Calculated properties

- triclinic Hf6O12(O2) in P-1: r2SCAN+rVV10 volume 12 Å³/atom
- monoclinic V4Rh in C2/m, (201) facet: r2SCAN work function 4.0 eV
- ZnMoN2 in P63mc: r2SCAN bulk modulus 256 GPa
- orthorhombic Y3B2 in Pmmm: r2SCAN net moment 0.0 μB/atom
- Ag2ZnSb in P2/m: r2SCAN+rVV10 density 8.60 g/cm³, energy above competing phases 40 meV/atom, cohesive energy 2.70 eV/atom, states at Fermi level 0.25 per eV per atom
- monoclinic Na2TeI6 in P21/c: r2SCAN+rVV10 energy of formation -0.7 eV/atom
- monoclinic Zr2SbO6 in Cc: HSE06 computed band gap 3.1 eV
- tetragonal Fe4In4Th8As3PO20 in P4mm: r2SCAN density 7.87 g/cm³, energy above competing phases 117 meV/atom, cohesive energy 6.41 eV/atom, states at Fermi level 0.11 per eV per atom
- orthorhombic Ni3HfO5 in Pmma: r2SCAN+U net moment 0.0 μB/atom
- tetragonal CaIn2Te4 in P4/nbm: r2SCAN bulk modulus 26 GPa
- rhombohedral Y2TiO2N2 in R3m: r2SCAN density 5.14 g/cm³, energy above competing phases 115 meV/atom, cohesive energy 6.71 eV/atom
- rhombohedral Ge3Se4 in R-3m: r2SCAN+rVV10 energy of formation -0.2 eV/atom